[rev-vdW-DF2] elementary step CC(O)CHC(CF₂)O* → CC(O)CHC(CF)O* + F* on the Al/Cu-terminated η2-CuAl(001) surface, with cell axes ordered b < c < a (remark: the surface itself rearranges): transition-state C–F bond length for the bond being broken = 1.82 angstrom, abs(ν_imag) at the TS, rigid slab = 198 cm⁻¹, total net Bader charge of the adsorbed species in the TS geometry = -3.80 e, ZPVE correction to the forward barrier height = -0.05 eV
[DFT-r2SCAN] GaN, defect pair of magnesium replacing gallium and fluorine replacing nitrogen (Mg_Ga–F_N), lowest-energy configuration for each charge state (remark: not checked against measurements): relaxation volume (charge state +1, electron reservoir at the VBM) = 7.3 Å³, relaxation volume in charge state +1 with the Fermi level at the conduction band minimum = 13.0 Å³, sensitivity of the defect formation energy to biaxial tensile strain in the (001) plane, charge state +1, electron chemical potential at the VBM = -175 meV/%, dE_f/dε for uniaxial stress ∥ [100] (ε > 0 in tension, q = +1, E_F = E_VBM, min. over orientations) = -68 meV/%, max. dE_f/dε over orientations (uniaxial stress ∥ [100], tensile ε > 0, q = +1, E_F = E_VBM) = -54 meV/%
[r2SCAN on r2SCAN+rVV10 geometries] As₂Se₃ glass, one triplet O2 molecule, at the bottleneck of one simulation cell, centered 2.51 Å from the nearest atom of the unperturbed glass, shortest guest–host contact O···As 2.64 Å (remark: not checked against measurements; a learned potential made the glass; the search can miss sites where the gas takes an electron or reacts; what the saddle joins is unconfirmed; the barrier is only a lower bound for its path): activation energy for permeation, from the gas phase to the top of the easiest path through the glass = 1.11 eV, activation energy for diffusion, from the most stable site to the top of the easiest path through the glass = 0.99 eV
[r2SCAN on HSE06 geometries] cubic diamond (C), sulfur–vacancy pair (Vac_C–S_C), charge -1, spin 1/2, about D3d symmetry, nucleus: C with 4 C at 1.54 to 1.55 Å, 3.18 Å from the atom with the most spin, mean of 6 alike (remark: in a test radical the isotropic part was over 25% off the all-electron value): isotropic HFCC for ¹³C = 7.58 MHz, ¹³C anisotropic hyperfine parameter b (A∥ = a + 2b) = 0.50 MHz
[DFT-HSE06] O_i point defect near the interface of a-HfO₂ on a-In₃GaZn₂O₈, 1.0 Å into amorphous HfO₂ from interface 1, bonded to 2 Hf + 1 O + 1 Zn at charge +2 and to 1 Hf + 1 In + 1 Zn at charge -2 (remark: one site in one model): total spin moment in charge state -1 = 1 Bohr magnetons, d(O–Zn), shortest bond of the O atom, q = -1 = 2.063 angstrom, intrinsic atomic orbital (IAO) partial charge of O in charge state -1 = -0.70 e, largest atomic Hirshfeld spin population, on O, charge state -1 = 0.60 Bohr magnetons
[RPBE//r2SCAN+rVV10] β-Si3N4(0001) with 6.0 NH2 and 6.0 NH per nm², reaction Al-N-H* + TaCl5 → Al-N-TaCl4* + HCl (next cycle's ligand exchange; following N-H* + AlMe3 → N-AlMe2* + CH4 and then N-AlMe2* + NH3 → N-AlMe(NH2)* + CH4 and then N-AlMe(NH2)* + NH3 → N-Al(NH2)2* + CH4; the grafted Al is bonded to one N and two NH2 of the surface), 1.50 nm² cell (remark: r2SCAN+rVV10 missed its lab check on barriers; a higher saddle may lie on the way): TS energy relative to isolated reactants = 0.22 eV, reverse activation barrier, highest minimum-to-saddle-point rise = 0.37 eV
[rev-vdW-DF2 on r2SCAN+rVV10 geometries] one S atom on free-standing graphene with a single C vacancy whose 3 rim atoms are replaced by N (remark: r2SCAN+rVV10 missed the one such barrier measured; bonds of the sheet break open; partly strain, at r2SCAN+rVV10's lattice constant): energy at the permeation saddle point (free-atom limit taken as zero) = 0.50 eV, transition-state energy for passing through, relative to an adatom on the pristine sheet = 1.34 eV
[RPBE//r2SCAN+rVV10] Ge(110), with one H on each top Ge atom, etch step (*Ge)(*GeH)2Ge• + SF4(g) → (*Ge)(*GeH)2GeF + SF3(g) (the dangling bond taking F from SF4), 1.36 nm² cell (remark: not checked against measurements): E_ads = E(surface + reactant) − E(surface) − E(reactant) = 0.17 eV, reaction energy before product desorption (relative to isolated reactants) = -0.74 eV
[r2SCAN ΔSCF] amorphous gallium-zinc oxide (5:1 Ga:Zn), Zn atom (with a share of the trapped electrons; neighbours O at 2.00, 2.08 and 2.18 Å; nearest metal Ga at 2.51 Å; 2.6 Å from the defect) at interstitial H (charge -1; as a hydroxyl; nearest metals Ga at 2.4 Å, Ga at 2.6 Å, Zn at 2.6 Å, Ga at 2.7 Å and Zn at 2.9 Å) (remark: not checked against measurements; a learned potential made the glass; metals trap two of the electrons; includes a lasting rearrangement of the glass; without the cell's charged background, about 0.2 eV higher per unit of positive charge): Zn 2p core-level shift (CLS) from the mean Zn binding energy in the pristine film = 0.76 eV
[DFT-r2SCAN] cubic SrTiO₃ (Pm-3m) with Y at 6.25% of the Sr positions and a dopant density of 1.0 × 10²¹ /cm³, periodic neutral impurities, r2SCAN lattice of the undoped host, spin-orbit coupling neglected (remark: not checked against measurements; forms that distort the whole host were lower): VBM energy of the doped crystal relative to the pristine VBM, after alignment at the host cores = -0.042 eV, unfolded spectral weight of the valence band maximum = 99 %, projection of the VBM state onto Y = 0.1 %, conduction-band shift ΔE_c relative to the undoped crystal, aligned at the host cores = 0.061 eV, remaining spectral weight at the bottom of the conduction band = 100 %, proportion of the CBM wavefunction residing on Y = 0.4 %
[r2SCAN-D4/SMD//B3LYP-D4] cleavage of the Ti–O bond by aqueous OH⁻ in the Ti(OH)F₂-OTi(OH)₃ cluster model of TiO₂, explicit solvation by 3 extra waters, 1 molar etchant, hydrolytic mechanism (remark: this method missed its lab check; includes the metal's uptake of water; the metal may hold too few waters; forms with a further bridge, which can be much lower, were left out): ΔG_RC relative to isolated reactants (T = 25 °C) = -76.7 kJ/mol, Gibbs energy of activation Δ‡G from separated reactants (titanium–oxygen bond cleavage, T = 25 °C) = -33.2 kJ/mol, relative Gibbs energy of the post-reaction complex (25 °C, separated reactants as zero) = -45.9 kJ/mol
[r2SCAN+rVV10] low-cristobalite SiO₂(101) with 4.9 NH₂ per square nanometre, etch step (*O)3Si(NH2) + HF(g) → (*O)2SiF(NH2) + *OH (HF breaking the Si-O back bond), 1.63 nm² surface cell (remark: the saddle covers only a later part of the step; the surface is metastable, as it has a lower form): Si-F distance at the transition state (a bond that the reaction forms) = 1.66 Å, O-H distance at the transition state (a bond that the reaction forms) = 0.97 Å, scissile F–H bond length in the transition structure = 2.06 angstrom, scissile Si–O bond length in the transition structure = 2.16 angstrom
[ωB97X-D3(BJ)] silyl-transfer reaction CoCl₂ + SiH₂Cl₂ → Co(SiHCl₂)Cl + HCl in the gas phase: r(Co–Cl) of the reacting bond in the first reactant = 2.09 angstrom, Mayer bond index for the Co-Cl bond that reacts in the first reactant = 1.13, Hirshfeld charge q_Co in reactant 1 = 0.44 e, bond distance d(H–Si) (reactant 2, reacting bond) = 1.47 angstrom, MBO of the reacting H–Si bond in reactant 2 = 0.94
[HSE06 ΔSCF on r2SCAN+rVV10 geometries] bare Si0.5Ge0.5(100), with buckled dimers (p(2×2)), Ru atom (in O3Ru; bonded to 3 O, and to Si and 2 Ge of the surface) of reacted RuO4 (split into ORu (on Ge and Si), 2 × O (on Ge and Si) and O (on Si)), coverage 0.82 per nm² (remark: its lab check passed, but had no case like this; one random arrangement of the alloy; its calibration, in a metal, may not carry over; other products may be lower; less sure for a transition metal in a compound): binding energy E_b of the ruthenium 3d5/2 level with respect to the vacuum level of the surface without adsorbates (calibrated to one measured line) = 284.45 eV
[DFT-HSE06] N on O's site near the interface of monoclinic HfO2(001) on amorphous SiO2, 0.5 Å into the monoclinic HfO2 from interface 2, at a site bonded to 2 Hf + 1 Si (remark: one site in one model; involves a charge at which the stack's own anions bond to each other; this method missed its lab check): E_opt(+2→+1) above the valence-band top of monoclinic HfO₂ = 2.31 eV, energy gained by relaxing the defect in charge state +1 from the geometry of charge state +2 = 1.36 eV, 1D configuration coordinate offset ΔQ, charge states +2/+1 = 3.3 amu^½ Å
[LAK on r2SCAN geometries] Ga₂O₃ in the amorphous phase, Ga atom (bonded to 4 O at 1.81 to 1.92 Å) (the higher in coupling of 2 such), defect-free, melt-quenched sample 8 (remark: such values missed their lab check; a learned potential made the glass): ⁷¹Ga C_Q = 31.2 MHz
[optB88-vdW//rev-vdW-DF2] reaction Rh(hfac)(CO)2* + H* → Rh(CO)2* + Hhfac* on Rh(100), Hhfac: hexafluoroacetylacetone (enol), hfac: hexafluoroacetylacetonate (remark: the same calculation in rev-vdW-DF2 missed its lab check): activation barrier with respect to the separately adsorbed reactants = 1.53 eV
[PBEsol ΔSCF on HSE06 geometries] a-HfO₂ on a-InGaZnO₄, O atom (bonded to 1 Sn at 2.07 Å and 3 In at 2.11 to 2.35 Å; bonded to the added Sn; 3.3 Å into the amorphous InGaZnO4 from the interface) at Sn on Ga's site (charge +1; 3.3 Å into the amorphous InGaZnO4 from the interface) in a stack (remark: atoms' shifts narrowly missed their lab check; one small model of the interface; includes a wider rearrangement of the stack): defect-induced shift in the O 1s binding energy of the same atom = 0.35 eV, initial-state O 1s binding energy shift relative to the same atom in the defect-free structure = 0.44 eV, final-state component of the O 1s CLS vs. the same atom in the defect-free cell = -0.09 eV
[DFT-r2SCAN] amorphous multicomponent oxide with In, Ga and Zn cations in a mole ratio of 3:2:1, O atom (bonded to 2 In and 2 Ga; 2.51 Å from the defect) at an O vacancy holding one H (charge -1; as H on metal; the missing O was bonded to 2 In and 2 Ga; nearest metals Ga at 1.7 Å, Ga at 1.9 Å, In at 2.9 Å, In at 3.4 Å and In at 3.4 Å) (remark: such values missed their lab check; a learned potential made the glass; it may ionize in a larger cell; metals trap two of the electrons, and in HSE06 such forms are almost never as stable as charge +1; includes a lasting rearrangement of the glass): oxygen-17 quadrupolar coupling C_Q = 3.32 MHz, η_Q = 0.48
[rev-vdW-DF2] the reaction CH3O* → HCHO* + H* on Al-terminated D023-ZrAl3(110) (remark: this method missed its lab check): energy barrier for the surface reaction from the adsorbed initial state = 1.99 eV
[BEEF-vdW on rescaled rev-vdW-DF2 geometries] interstitial N atom beneath the Ru(10-11) surface, nitrogen overlayer of 4.5 atoms/nm² (3 per cell), most loosely bound atom at its most stable interstitial site 2.15–4.3 Å deep, others left adsorbed (remark: the same calculation in rev-vdW-DF2 missed its lab check on pure metals): energy relative to adsorbed N = 2.45 eV
[r2SCAN+rVV10//rev-vdW-DF2] Al(N(CH3)2)(EtCp) adsorbed on Al/Ru-terminated RuAl(110) (remark: the same calculation in rev-vdW-DF2 missed its lab check; an adsorbate's ring lies on the surface, and has nearly left its metal; some starts fell apart, so it may be short-lived; the slab's lower magnetic state isn't used): reaction energy to form it from solid aluminum and gaseous CH₄, NH₃ and H₂ = 6.36 eV
[DFT-r2SCAN] an extra Sb atom in organosilicate glass (SiCOH) with one methyl group to three Si, charge +1, mean over cells' lowest sites (remark: this method missed its lab check; the glass is a bond-switching model): separation of the antimony atom from its closest neighbor = 2.00 angstrom
[ωB97X-D3(BJ)] gas-phase ligand exchange ScCp2Cl + Zn(C2H5)2 → Sc(C2H5)Cp2 + Zn(C2H5)Cl: S(products) − S(reactants) at 298 K and 1 bar = -21.7 J/(mol K), change in zero-point energy on reaction = -0.8 kJ/mol
[ωB97X-D3(BJ)] homogeneous gas reaction in which SiCl₃CH₃ and Al(CH₃)₃ swap ligands to yield SiCl₂(CH₃)₂ and Al(CH₃)₂Cl: S(products) − S(reactants) at 298 K and 1 bar = 5.6 J/(mol K), change in zero-point energy on reaction = 4.7 kJ/mol
[transition-state theory with Eckart tunneling on ωB97M-V//ωB97X-D3(BJ)] homogeneous gas reaction in which Pt(CH₃)₂(CO)₂ and SiCl(CH₃)₃ swap ligands to yield Pt(CH₃)Cl(CO)₂ and Si(CH₃)₄ (remark: not checked against measurements): high-pressure-limit log₁₀(reaction efficiency per collision) at 100 °C = -34.3, high-pressure-limit log₁₀(reaction efficiency per collision) at 200 °C = -28.4, high-pressure-limit log₁₀(reaction efficiency per collision) at 300 °C = -24.6, high-pressure-limit log₁₀(reaction efficiency per collision) at 400 °C = -21.8
[DFT-HSE06] V_O with added S near the a-SiO₂/a-InGaZnO₄ interface, 3.3 Å from interface 1 on the amorphous InGaZnO₄ side (remark: one site in one model; includes a wider rearrangement of the stack; a lower structure may be missing; not checked against measurements): binding energy of S relative to a free S atom (positive if bound), charge state +2 before and after binding = 1.48 eV, binding energy of S relative to a free S atom (positive if bound), Fermi level at the CBM of amorphous InGaZnO₄ = 2.82 eV
[DFT-r2SCAN] 4H-SiC in P6₃mc, no. 186, defect pair of interstitial oxygen and a native carbon interstitial (Oᵢ–Cᵢ), 4H polytype, charge -2, C1 symmetry, atom: the defect's O, with 1 C and 3 Si as neighbours: Einstein frequency along the stiffest axis (all other atoms fixed) = 780 cm⁻¹, Einstein wavenumber along the intermediate principal axis (all other atoms fixed) = 614 cm⁻¹, Einstein wavenumber along the softest principal axis (all other atoms fixed) = 566 cm⁻¹
[r2SCAN+rVV10] Ca and Ge co-doped wurtzite GaN (25% and 25% of cation sites, respectively), zero external stress, single Ga₂₄Ca₁₂Ge₁₂N₄₈ SQS cell, concerted ferroelectric switching via layered hexagonal geometry: volume per cation site at the transition state = 24.53 Å³, axial ratio c/a at the transition state = 1.336, theoretical bandgap energy (at the transition state) = 0.80 eV
[PBE0-D3(BJ)/SMD//B3LYP-D4] aqueous-phase oxidation of AlCl₂(H₂O)-PH₂ (a model cluster for AlP) with Br₂ at the Al-P bond, 3 extra explicit H2O, [etchant] = 1 M, multistep oxidation pathway (remark: this method missed its lab check; the change with temperature is unreliable; rough, as its top isn't a saddle; the metal has fewer neighbors than in many solids, so may react far more easily than its film; the metal may hold too few waters; ωB97M-V's barriers on metals are below measured ones): log10 of the per-bond transition state theory rate in s⁻¹ at 80 °C in 1 M etchant = 11.6
[DFT-r2SCAN] Ni3Al in Pm-3m, interstitial I, I takes a site of Al and pushes that atom out, under 1 bar each of HI and H2, if no compound forms (remark: not checked against measurements; run without spin, though r2SCAN would give the crystal moments; the lowest interstitial has a host atom off its site, which may take a high barrier to reach; in the undisturbed crystal it would dissolve less, bind to vacancies much more strongly and perhaps move faster; the small cell strains the interstitial, raising its energy): base-10 logarithm of the solid solubility of iodine at 100 °C in atoms per matrix atom = -93.6, base-10 logarithm of the solid solubility of iodine at 400 °C in atoms per matrix atom = -53.7, base-10 logarithm of the solid solubility of iodine at 800 °C in atoms per matrix atom = -35.0
[r2SCAN+rVV10] hydrogen-passivated Si(100)-2×1 surface with a single H on every dimer atom, surface Si atom (bonded to 3 Si, and to Ni of the adsorbate; 1.3 Å below the adsorbate-free surface's top heavy atom; one of 2 alike) beside the adsorbed product of the step Si-H* + NiCp2 → Si-Ni(C5H5)* + CpH, adsorbate coverage of 0.85 per nm² (remark: the product may have lower forms): smallest bonded Si–Si distance = 2.30 angstrom, longest Si–Si bond = 2.35 angstrom, Si(surface)-Ni(adsorbate) bond distance = 2.25 angstrom